DFT results

- Pb6S5Se (space group Pmmm), Sb substituting for S (site 3 of 3), 1 in 10: r2SCAN+rVV10 energy of substitution 2.28 eV
- LuF3 (space group Pm-3m), Cl substituting for F, 1 in 24: optB88-vdW (remark: doubtful: it includes the strain energy of another functional's geometry) energy of substitution 2.32 eV
- rock salt GaTe (space group Fm3̄m, #225), Te-site Se (Se_{Te}), 1 out of 16: DFT (r2SCAN) energy of substitution -0.22 eV
- Ag1 Cd1 Cu1 Se4 Sn1 (space group I4̄, #82), Se-site S (S_{Se}), 1 out of 20: r2SCAN+rVV10 energy of substitution -0.24 eV
- NbCoAl (space group I4mm), Mn substituting for Nb, 1 in 9: hybrid DFT (HSE06) (remark: doubtful: it includes the strain energy of another functional's geometry) energy of substitution 0.77 eV
- Hf4 Mo1 Pd1 (space group P4/mmm, #123), Hf-site Y (Y_{Hf}) (next to 9 Hf, 1 Mo and 4 Pd), 1 out of 16: DFT (r2SCAN) energy of substitution 0.31 eV
- ICl (space group Cm), S substituting for Cl (2-fold site), 1 in 16: vdW-DF-cx (remark: doubtful: it includes the strain energy of another functional's geometry) energy of substitution 1.33 eV
- Mn1 Sb2 Te4 (space group P1̄, #2), Mn-site In (In_{Mn}) (site 2 of 2), 1 out of 4: hybrid DFT (HSE06) (remark: not the ground state; doubtful: it includes the strain energy of another functional's geometry) energy of substitution 0.77 eV